Calculated properties

compound; space group; theory; effective isotropic shear modulus μ [GPa]; Young's modulus of a randomly oriented polycrystal [GPa]; effective isotropic Poisson ratio; second-order elastic constant C11 [GPa]; second-order elastic constant C12 [GPa]; second-order elastic constant C13 [GPa]
YAlO3; Pnma; LDA; 125; 315; 0.258; 321; 143; 146